Q: What does rSCAN give for Sc<sub>5</sub>BN<sub>6</sub> (P3m1)?
A: The m<sub>e</sub>* is 0.33 m₀.